compound  symmetry  theory  optical anisotropy Δn  real part of the refractive index
TcP  F-43m  HSE06+D3, of the electrons alone, at long wavelengths  0.000  6.851
wolframite-type ScTaO4  P2/c  r2SCAN, of the electrons alone, at long wavelengths  0.099  2.159
Mg3NiO4  Pm-3m  HSE06, on the structure from r2SCAN+U, of the electrons alone, at long wavelengths  0.000  1.882
double perovskite Ba2LuO6Ta  -  PBE0, of the electrons alone, at long wavelengths  0.000  2.020
Se4Sm2Sr  I-42d  HSEsol, of the electrons alone, at long wavelengths  0.039  2.789
ordered Mg0.5Hg0.5S  R-3m  HSEsol, of the electrons alone, at long wavelengths  0.742  2.275
C6GeHf  P6_3mc  r2SCAN, of the electrons alone, at long wavelengths  0.114  2.586
TeSe2  R-3m  HSE06+D3, of the electrons alone, at long wavelengths  1.744  4.127
Sc(C2H3O3N2)(OH)F  P-1  HSE06, of the electrons alone, at long wavelengths  0.229  1.412
C2LiN7Na4  I4/mmm  r2SCAN, of the electrons alone, at long wavelengths  0.030  1.668
RbBaTiTaO6  P3m1  r2SCAN, of the electrons alone, at long wavelengths  0.068  2.174
CN5Na3  Pm-3m  r2SCAN, of the electrons alone, at long wavelengths  0.000  1.585